Calculated properties

At the HSE06 level, Cr on Zr's site in monoclinic ZrO2 (P21/c) (charge 0, spin 1, about C1 symmetry, nucleus: O with 1 Cr at 1.79 Å and 2 Zr at 2.25 to 2.27 Å, 1.79 Å from the atom with the most spin) shows an isotropic ¹⁷O hyperfine constant A_iso of 6.57 MHz, an A_dip(¹⁷O) (A∥ = A_iso + 2A_dip) of -7.41 MHz, an electric quadrupole interaction constant eQV_zz/h of O-17 of 3.47 MHz, an asymmetry parameter of the electric-field-gradient (EFG) tensor of 0.87, a site spin magnetisation (Voronoi-cell integration) of -0.061 electrons and a spin-up minus spin-down s occupation in the atom's PAW sphere of -0.002 electrons. According to HSE06, Al on Zr's site next to W on Hf's site in HfZrO4 (Pc) (polar orthorhombic phase, Hf and Zr in alternate (001) planes, charge -1, spin 1, about C1 symmetry, nucleus: O with 1 W at 2.03 Å, 1 Hf at 2.12 Å and 1 Zr at 2.16 Å, 2.03 Å from the atom with the most spin) has an isotropic ¹⁷O hyperfine constant A_iso of 2.10 MHz, an A_dip(¹⁷O) (A∥ = A_iso + 2A_dip) of 2.42 MHz, an electric quadrupole interaction constant eQV_zz/h of O-17 of 2.78 MHz, an asymmetry parameter of the electric-field-gradient (EFG) tensor of 0.83, a site spin magnetisation (Voronoi-cell integration) of 0.077 electrons and a spin-up minus spin-down s occupation in the atom's PAW sphere of -0.001 electrons. At the PBEsol on HSE06 geometries level, Cu_Hf in zircon-type HfSiO4 (charge -1, spin 1, about C2v symmetry, nucleus: O with 1 Si at 1.62 Å, 1 Cu at 2.18 Å and 1 Hf at 2.19 Å, 2.18 Å from the atom with the most spin, mean of 2 alike) shows an isotropic ¹⁷O hyperfine constant A_iso of -25.5 MHz, an A_dip(¹⁷O) (A∥ = A_iso + 2A_dip) of -6.54 MHz, an electric quadrupole interaction constant eQV_zz/h of O-17 of 3.67 MHz and a site spin magnetisation (Voronoi-cell integration) of 0.083 electrons. According to DD-PBE0 on HSE06 geometries, Al on Si's site next to interstitial K in alpha-quartz SiO2 (P3221) (charge +1, spin 1/2, about C1 symmetry, nucleus: O with 1 Si at 1.67 Å and 1 Al at 1.79 Å, with the most spin) (remark: HSE06, which gave the structure, may spread the hole too far) has an isotropic ¹⁷O hyperfine constant A_iso of -62.8 MHz, an A_dip(¹⁷O) (A∥ = A_iso + 2A_dip) of -107 MHz, an electric quadrupole interaction constant eQV_zz/h of O-17 of -10.7 MHz and a site spin magnetisation (Voronoi-cell integration) of 0.670 electrons. According to PBEsol on HSE06 geometries, Pb_Hf in m-HfO2 (charge +1, spin 1/2, about C1 symmetry, nucleus: O with 2 Hf at 2.14 to 2.17 Å and 1 Pb at 2.35 Å, with the most spin) has an isotropic ¹⁷O hyperfine constant A_iso of -15.0 MHz, an A_dip(¹⁷O) (A∥ = A_iso + 2A_dip) of -61.3 MHz, an electric quadrupole interaction constant eQV_zz/h of O-17 of -5.61 MHz and a site spin magnetisation (Voronoi-cell integration) of 0.427 electrons. According to r²SCAN on HSE06 geometries, Fe on Ga's site next to Zn on Ga's site in β-Ga2O3 (C2/m) (charge 0, spin 2, on the Ga site with 4 O at a mean 1.84 Å and the Ga site with 6 O at a mean 2.00 Å, about C1 symmetry, nucleus: O with 1 Fe at 1.75 Å, 1 Zn at 2.03 Å and 1 Ga at 2.05 Å, 1.75 Å from the atom with the most spin) (remark: in a test radical the isotropic part was over 25% off the all-electron value) has an isotropic ¹⁷O hyperfine constant A_iso of -8.88 MHz and an A_dip(¹⁷O) (A∥ = A_iso + 2A_dip) of 7.67 MHz. According to r²SCAN on HSE06 geometries, interstitial H next to interstitial H in theta-Al2O3 (C2/m) (charge -1, spin 1/2, about C1 symmetry, nucleus: O with 3 Al at 1.76 to 1.86 Å, 2.34 Å from the atom with the most spin) (remark: this charge is never the stable one; in a test radical the isotropic part was over 25% off the all-electron value) has an isotropic ¹⁷O hyperfine constant A_iso of -33.4 MHz and an A_dip(¹⁷O) (A∥ = A_iso + 2A_dip) of -7.62 MHz. At the DD-PBE0 on HSE06 geometries level, Ca on Y's site next to N on O's site in cubic Y2O3 (Ia-3) (charge +2, spin 1, on the Y site with 6 O at a mean 2.28 Å, about C1 symmetry, nucleus: O with 4 Y at 2.28 to 2.31 Å, 2.89 Å from the atom with the most spin) shows an isotropic ¹⁷O hyperfine constant A_iso of -2.59 MHz, an A_dip(¹⁷O) (A∥ = A_iso + 2A_dip) of -2.23 MHz, an electric quadrupole interaction constant eQV_zz/h of O-17 of 0.93 MHz and a site spin magnetisation (Voronoi-cell integration) of 0.023 electrons. At the HSE06 level, Zn on Mg's site in MgO (Fm-3m) (charge +1, spin 1/2, about D2h symmetry, nucleus: O with 5 Mg at 2.09 to 2.11 Å and 1 Zn at 2.13 Å, 2.94 Å from the atom with the most spin, mean of 2 alike) shows an isotropic ¹⁷O hyperfine constant A_iso of 3.92 MHz, an A_dip(¹⁷O) (A∥ = A_iso + 2A_dip) of -2.74 MHz, an electric quadrupole interaction constant eQV_zz/h of O-17 of -1.53 MHz, an asymmetry parameter of the electric-field-gradient (EFG) tensor of 0.03, a site spin magnetisation (Voronoi-cell integration) of 0.012 electrons and a site-projected net spin of p character (PAW sphere) of 0.012 electrons. At the PBEsol on HSE06 geometries level, Re_Zn in wurtzite ZnO (#186) (charge +3, spin 1, about C3v symmetry, nucleus: O with 1 Re at 1.86 Å and 3 Zn at 2.12 to 2.23 Å, 1.86 Å from the atom with the most spin, mean of 3 alike) shows an isotropic ¹⁷O hyperfine constant A_iso of -1.53 MHz, an A_dip(¹⁷O) (A∥ = A_iso + 2A_dip) of -7.54 MHz, an electric quadrupole interaction constant eQV_zz/h of O-17 of 3.60 MHz and a site spin magnetisation (Voronoi-cell integration) of 0.101 electrons. According to r²SCAN on HSE06 geometries, Ge on La's site in hexagonal La2O3 (P-3m1) (charge -2, spin 1/2, about C1 symmetry, nucleus: O with 1 Ge at 1.94 Å and 3 La at 2.37 to 2.55 Å, 1.94 Å from the atom with the most spin) (remark: this charge is never the stable one; in a test radical the isotropic part was over 25% off the all-electron value) has an isotropic ¹⁷O hyperfine constant A_iso of -13.7 MHz and an A_dip(¹⁷O) (A∥ = A_iso + 2A_dip) of -10.1 MHz. At the HSE06 level, Ir_Ti in rutile (TiO2) (charge 0, spin 1/2, about C2h symmetry, nucleus: O with 3 Ti at 1.94 to 1.99 Å, 4.08 Å from the atom with the most spin, mean of 4 alike) shows an isotropic ¹⁷O hyperfine constant A_iso of -0.65 MHz, an A_dip(¹⁷O) (A∥ = A_iso + 2A_dip) of -0.60 MHz, an electric quadrupole interaction constant eQV_zz/h of O-17 of 1.70 MHz, an asymmetry parameter of the electric-field-gradient (EFG) tensor of 0.87, a site spin magnetisation (Voronoi-cell integration) of 0.003 electrons and a site-projected net spin of p character (PAW sphere) of 0.002 electrons.